Simulation summary

Q: What does LDA give for Ag₂CuCoSr₄N₂ [#139] (remark: doubtful: it includes the strain energy of another functional's geometry)?
A: The formation enthalpy is -0.5 eV/atom.

Task: estimate the r²SCAN result for PtTa₅ [#65].
Answer: formation enthalpy -0.2 eV/atom

Task: estimate the MS2 result for Sr4SnTe5 [R-3m] (remark: doubtful: it includes the strain energy of another functional's geometry).
Answer: formation enthalpy -1.5 eV/atom

Q: What does TM give for PbSnC₂Si₈ [#1] (remark: doubtful: it includes the strain energy of another functional's geometry)?
A: The formation enthalpy is 0.3 eV/atom.

Q: What does PET-OMAD-S+D3(BJ) (machine-learned potential) give for InNaRb₂I₄ [#10]?
A: The formation enthalpy is -1.4 eV/atom.

Task: estimate the HSE06 result for CdPb₂S₃ [#71] (remark: doubtful: it includes the strain energy of another functional's geometry).
Answer: formation enthalpy -0.6 eV/atom

Q: What does SevenNet-l3i5+D3(BJ) (machine-learned potential) give for Sr2ZnO2ClBr [I4mm]?
A: The formation enthalpy is -2.4 eV/atom.

Q: What does AM05 give for Ru2C [Pnnm]?
A: The formation enthalpy is 0.3 eV/atom.

Q: What does LAK give for BaGe2O3 [Imma] (remark: doubtful: it includes the strain energy of another functional's geometry)?
A: The formation enthalpy is -2.0 eV/atom.

Q: What does SevenNet-0 (machine-learned potential) give for ordered Hg₀.₆Zn₀.₄Se [#160]?
A: The formation enthalpy is -0.4 eV/atom.

Task: estimate the HSE06 result for Cu₂LaMg₂ [#139].
Answer: formation enthalpy -0.2 eV/atom

Task: estimate the HSE06 result for Cu₃YGe [#99].
Answer: formation enthalpy -0.4 eV/atom